Calculated properties

free-standing (110) slab of nonpolar orthorhombic (Pbcn) ZrO2 with 6 cation layers, indices in the a, b, c = 5.0, 5.6, 5.2 Å setting, adsorbate-free, no symmetry breaking allowed
functional: r2SCAN+rVV10
remark: not checked against measurements; the Pbcn crystal isn't quite a minimum; keeps its phase only while its symmetry is held
surface stress along the 5.18 Å cell edge (tensile positive): -3.28 N/m
diagonal component of the surface stress tensor perpendicular to the 5.18 Å lattice vector (tension taken as positive): -0.38 N/m
absolute in-plane shear surface stress parallel to the 5.18 Å cell edge: 0.01 N/m